Simulation summary

GaAl5P3As3 [P3m1] was studied in LDA, where its heat of formation equals -0.53 eV/atom.
Within PBE+D3(BJ), Ga3InTe4 [P3m1] is found to have a heat of formation of -0.29 eV/atom.
Within r²SCAN+rVV10, GeBiInTe4 [I-4m2] (remark: doubtful: it includes the strain energy of another functional's geometry) is found to have a heat of formation of -0.10 eV/atom.
Within rev-vdW-DF2, MoVTi2Se8 [P2/m] is found to have a heat of formation of -0.85 eV/atom.
Ge3Si5 [P3m1] was studied in PBEsol, where its heat of formation equals 0.03 eV/atom.
ZnSnS2 [P-6m2] was studied in r²SCAN+rVV10+SOC, where its heat of formation equals -0.57 eV/atom.
cubic PtK2Br6 was studied in r²SCAN+rVV10 (remark: doubtful: it includes the strain energy of another functional's geometry), where its heat of formation equals -1.33 eV/atom. Measurements on it find a formation enthalpy of -1040 kJ/mol, or -1.198 eV/atom (single crystal, 298 K).
Sc2In3AlN6 [Fmmm] (Fmmm order with 50% unlike pairs) was studied in PET-MAD-S 1.6 (machine-learned potential), where its heat of formation equals -0.85 eV/atom.
Within PBE+D3(BJ), ZnSn2CuO4 [P4mm] is found to have a heat of formation of -1.04 eV/atom.
Within PBE, Hf2SnSrO6 [P4/mmm] (remark: doubtful: it includes the strain energy of another functional's geometry) is found to have a heat of formation of -2.95 eV/atom.
InCuNi2 [Amm2] was studied in PBE (remark: doubtful: it includes the strain energy of another functional's geometry), where its heat of formation equals -0.04 eV/atom.
TaLaBa2O6 [R-3] was studied in MACE-MPA-0+D3(BJ) (machine-learned potential), where its heat of formation equals -3.33 eV/atom.
Pb2SiGe3 [Cm] was studied in revPBE (remark: doubtful: it includes the strain energy of another functional's geometry), where its heat of formation equals 0.21 eV/atom.
GaInSc2O6 [R3] was studied in LDA, where its heat of formation equals -3.02 eV/atom.
Within SevenNet-l3i5 (machine-learned potential), NbHfO4 [Pc] is found to have a heat of formation of -2.89 eV/atom.
Within MACE-MPA-0 (machine-learned potential), InSc4YN6 [P4mm] is found to have a heat of formation of -1.51 eV/atom.